Calculated properties

When Cr substituting for Mo in W3Mo in R-3m (under +1% of biaxial strain in the (0001) plane ({111} on the underlying cubic axes), 20% Cr) is calculated with r2SCAN, the density of states within about 0.4 eV of the Fermi energy is 0.489 states/eV per atom.